compound & space group & system & functional & remark & result \\
\hline
β-Ga2O3 & C2/m & interstitial C, charge +2, C1 symmetry, local vibrational mode: the highest of 3, mainly a stretch of O-C & r²SCAN & its lab check passed, but had no case like this & harmonic isotopic shift Δν relative to ¹²C on ¹³C labeling of the defect's C atom -35.1 1/cm; Δω_harm (¹⁶O → ¹⁸O at an O site 1.26 Å from the defect C) -30.6 1/cm \\
Hf₀.₅Zr₀.₅O₂:Be (Pca2₁, 6.25% cation-site substitution, 3.12% of O sites vacant for charge balance) & - & fully relaxed, one Hf₁₅Zr₁₅Be₂O₆₂ special quasirandom structure (SQS), single-domain, x_1 along the long axis and x_3 along P, with P referenced to fluorite & r²SCAN & not checked against measurements & stiffness coefficient C44 73 GPa; stiffness coefficient C55 63 GPa; stiffness coefficient C66 90 GPa \\
native oxide of molybdenum, modeled as amorphous MoO₃ with 4.1 OH per nm² & - & HfCl4 adsorbed on a full inhibitor layer of butylphosphonic acid (bound by BuPO3H2 + OH* → PC4H10O3* + H2O; 3.4 per nm²), less one molecule per cell,, 1.46 nm² supercell & transition-state theory on optB88-vdW//r²SCAN+rVV10 & not checked against measurements; one patch of a glass that a learned potential made; the reference layer relaxed to a lower form; with estimated vibrations & Arrhenius desorption activation energy of the intact molecule at 250 °C 1.37 eV; log10[k_des,mol (s⁻¹)] at 150 °C 1.4; log10[k_des,mol (s⁻¹)] at 250 °C 4.6; log10[k_des,mol (s⁻¹)] at 350 °C 6.7 \\
amorphous oxide of In and Ga in the atomic ratio 3:1 & - & In atom (neighbours O at 2.15, 2.17, 2.17, 2.19, 2.19 and 2.23 Å; nearest metal In at 3.19 Å; 2.63 Å from the defect) at interstitial H (charge +1; as a hydroxyl; nearest metals In at 2.6 Å, In at 2.6 Å, Ga at 2.8 Å, In at 2.8 Å and In at 3.2 Å) & HSE06 on r²SCAN geometries & such values missed their lab check, which had only other elements; a learned potential made the glass; includes a lasting rearrangement of the glass & ¹¹⁵In C_Q 154 MHz; asymmetry parameter of the nuclear quadrupole interaction 0.47 \\
amorphous 3:2:1 indium-gallium-zinc oxide & - & Ga atom (neighbours O at 1.84, 1.85, 1.89 and 1.97 Å; nearest metal In at 3.15 Å; 7.52 Å from the defect) at an O vacancy (charge +1; the missing O was bonded to 1 In, 1 Ga and 1 Zn; nearest metals Zn at 2.1 Å, In at 2.4 Å, Ga at 2.4 Å, Ga at 2.6 Å and Zn at 3.2 Å) & r²SCAN & a learned potential made the glass; this form is never the stable one in HSE06 & s-orbital spin population in the atom's PAW sphere 0.004 electrons; atomic p spin population (PAW sphere) 0.005 electrons; d-orbital spin population in the atom's PAW sphere 0.001 electrons \\
aqueous-phase NH₃ attack that cleaves the Al–O bond of the Al-silicate model cluster Al(OH)₂(H₂O)-OSi(OH)₃ & - & 1 M etchant, 3 more waters treated explicitly, bond from the metal to the incoming group forms first & ωB97M-V/SMD//B3LYP-D4 & this method missed its lab check; the change with temperature is unreliable; the metal has fewer neighbors than in many solids, so may react far more easily than its film; the metal may hold too few waters; ωB97M-V's barriers on metals are below measured ones; forms with a further bridge, which can be much lower, were left out & maximum Gibbs energy rise from the reactants or any minimum to a later transition state at 80 °C 59.0 kJ/mol; log10 of the Eyring rate constant per bond (s⁻¹) at 80 °C and 1 M etchant 4.1 \\
CdTe & F4̄3m & coherent twin boundary on (111), rotational twin, 3% compressive strain normal to the plane, including the work against the corresponding constant stress & r²SCAN & - & expansion normal to the fault plane 0.015 Å; electron potential energy discontinuity at the fault, positive if higher on the cation-face side 0.010 eV \\
an O dangling bond (backed by one Si) near the interface of SiO2 on Si(001) & - & 3.8 Å into the amorphous SiO2 from interface 1, total charge 0, reaction: O-H → bare O + H on a nearby anion & r²SCAN + harmonic transition-state theory & one path at one site in one model; a route with other bond changes is lower; only H's modes are counted; no tunnelling; not checked against measurements & forward H/D kinetic isotope effect at 125 °C 3.1; forward H/D kinetic isotope effect at 400 °C 2.2; ratio of reverse rate constants for H and D, k_r(H)/k_r(D), at 125 °C 3.0; ratio of reverse rate constants for H and D, k_r(H)/k_r(D), at 400 °C 2.1 \\
hydroxylated α-Al₂O₃ (0001) facet with bridge-bonded OH at a surface concentration of 15.3/nm² & - & C atom (in CH3; bonded to 3 H, and to O of the surface) of reacted CH2 (turned into CH3 (with H from the slab, on O)), 0.73 nm⁻² coverage & r²SCAN ΔSCF on r²SCAN+rVV10 geometries & other products may be lower & C 1s core-level binding energy (CLBE, from the surface's pre-adsorption vacuum level, aligned to one measured peak) 290.30 eV \\
gaseous InH3(PMe3) & - & name: trihydrido(trimethylphosphine)indium & ωB97M-V//ωB97X-D3(BJ) & - & H 1s contribution to the orbital from which the electron is removed in vertical ionisation 63 %; In 5p contribution to the orbital from which the electron is removed in vertical ionisation 28 %; contribution from outside the free atoms' occupied shells to the orbital emptied by vertical ionisation 4 %; r_rms (ionized orbital, vertical ionization) 1.8 Å \\
Be + Tc system (two neutral atoms in free space) & - & positive sign corresponds to δ+ on Tc, lowest electronic state obtained & scalar-relativistic r²SCAN & - & electric dipole moment at an internuclear distance of 0.35 Å 1.76 D; electric dipole moment at an internuclear distance of 0.4 Å 2.01 D; electric dipole moment at an internuclear distance of 0.45 Å 2.31 D; electric dipole moment at an internuclear distance of 0.5 Å 2.61 D; electric dipole moment at an internuclear distance of 0.6 Å 3.09 D; electric dipole moment at an internuclear distance of 0.7 Å 3.33 D \\
gaseous TiI2⁺ & - & doublet, cation of: titanium diiodide & ωB97X-D3(BJ) & - & center-to-ligand Ti-I separation 2.450 Å; bond angle ∠(I–Ti–I) 118 deg \\
gaseous TaMeCl4 & - & name: tetrachloro(methyl)tantalum & ωB97X-D3(BJ) & - & largest Cl–Ta–Cl bond angle 173 deg \\
cubic SrTiO₃ & - & In_Sr & DD-RSH-CAM & this method missed its lab check & (+/-) charge transition level above the VBM 3.34 eV; (+/-) charge transition level below the CBM 0.93 eV \\
one Ne atom on free-standing graphene with a six-atom hole (one ring) whose 6 rim atoms each carry one H & - & at the saddle point for passage through the sheet & r²SCAN+rVV10 & - & highest harmonic vibrational frequency of the guest (sheet fixed) 289 1/cm; 2nd highest harmonic normal-mode frequency of the guest with all host atoms fixed 254 1/cm; ν‡ along the reaction coordinate (sheet held fixed) 145 1/cm \\
gaseous Mo(iPrCp)2H2⁺ & - & doublet, cation of: dihydridobis(isopropylcyclopentadienyl)molybdenum & ωB97X-D3(BJ) & - & Hirshfeld atomic spin population of each lone hydrogen atom on the central molybdenum 0.01 \\